First-principles data

formula  space group  experimental value  theory  ρ_calc [g cm⁻³]  cohesive energy [eV per atom]
Cs2Te  P-3m1  Cs2Te (Pnma): density = 4.3 g/cm³ (pycnometric)  r2SCAN meta-GGA  3.94  2.33